DFT results

| Formula | Case | Method | Result |
|---|---|---|---|
| OH-terminated SiO2(101) (α-cristobalite, single silanols, 4.9 OH nm⁻²) | etch step (*O)3Ti(OH) + HF(g) + H2O(g) → (*O)3TiF + H2O(g) + H2O(g) (HF replacing OH, with H2O as the proton's relay; Ti in place of the reacting Si atom), computational cell spanning 1.63 nm² in the surface plane | r2SCAN+rVV10 | d(Ti–F) of the new bond in the product 1.76 Å |
| β-Si3N4(0001) with 6.0 NH2 and 6.0 NH per nm² | etch step (*N)2TiF2 + HF(g) + H2O(g) → (*N)TiF3 + *NH + H2O(g) (HF breaking the Ti-N back bond, with H2O as the proton's relay; once the site has reacted with 1 HF; Ti in place of the reacting Si atom; the site also has a dative bond to *NH2), 1.50 nm² cell | r2SCAN+rVV10 | bond length of the newly formed Ti–F bond in the product state 1.91 Å; bond length of the newly formed N–H bond in the product state 1.02 Å |